Calculations on the (110) surface of Au2Ni (No. 139) (d_slab = 10.0 Å) with MACE-MPA-0 (machine-learned potential) yield a surface energy of 1.14 J/m2.
With LDA, we obtain for the (010) surface of Ag3Pt (No. 12) (d_slab = 7.1 Å) (remark: doubtful: it includes the strain energy of another functional's geometry) a surface energy of 1.72 J/m2.
With PBEsol, we obtain for the (11-20) surface of BaIn2Mg2Sr2 (No. 166) (d_slab = 5.2 Å) a surface energy of 0.56 J/m2.
Calculations on the (110) surface of ZnO (zinc oxide) (No. 108) (d_slab = 13.5 Å) with LDA (remark: doubtful: it includes the strain energy of another functional's geometry) yield a surface energy of 1.11 J/m2.